DFT results

crystal & system & functional & remark & result \\
\hline
SrTiO$_3$(001) (tetragonal phase, TiO$_2$ termination, no adsorbates) & etch step *OH + *OH → *O + H2O(g) (H2O forming from OH and a neighbouring OH; once the site has reacted with 2 HCl), surface unit cell of 1.21 nm² & r2SCAN+rVV10 & - & Bader charge of the reacting H atom at the transition state 0.62 e \\
wurtzite-phase ZnO (10$\bar{1}$0) surface without adsorbates & etch step *OH + *OH → *O + H2O(g) (H2O forming from OH and a neighbouring OH; once the site has reacted with 2 HF), 1.34 nm² supercell & r2SCAN+rVV10 & charges from the smooth valence density & Bader charge of the reacting H atom at the transition state 0.62 e \\
bare Ta(110) & reaction Et* → CH2=CH2* + H* (ligand's decomposition on a metal; following C2H6 → Et* + H), 1.23 nm² cell & r2SCAN+rVV10 & - & Bader charge of the reacting H atom at the transition state -0.25 e \\
OH-terminated α-cristobalite SiO$_2$(101) with 4.9 OH nm⁻² as single silanols & reaction O-H* + Ti(OtBu)4 → O-Ti(OtBu)3* + tBuOH (first ligand exchange), 1.63 nm² surface cell & r2SCAN+rVV10 & charges from the smooth valence density & Bader charge on the reacting H atom in the transition state 0.66 e; Bader charge on the reacting Ti atom in the transition state 2.26 e \\